Computed values

Na on W's site in WN (Pm-3m) was studied in PBEsol on r2SCAN geometries (remark: not checked against measurements), where its defect formation energy of dissolved Na, chemical potentials fixed by bulk Na and bulk W equals 3.90 eV. The recoil ejection of ZnCl from the surface of initially clean a-InGaZnO$_{4}$ carrying 7.7 HCl per square nanometre (single trajectory, E$_{recoil}$ = 5.208 eV, ZnCl with its bridging ligands kicked collectively along the outward normal, 1 Zn–O + 2 Zn–Cl + 1 Cl–Zn bonds to the surface, Zn depth 0.91 Å below the top atom, cell area 1.16 nm², 0 K, leaving fragment = kicked atoms + ligands still attached − any lost) was studied in r2SCAN molecular dynamics (remark: may be off, as the trajectory didn't conserve energy well; a learned potential made the glass), where its sphere-projected magnetic moment of the leaving fragment at 227.8 fs equals 0.00 Bohr magnetons and its sphere-projected magnetic moment of the leaving fragment at 284.8 fs equals 0.00 Bohr magnetons.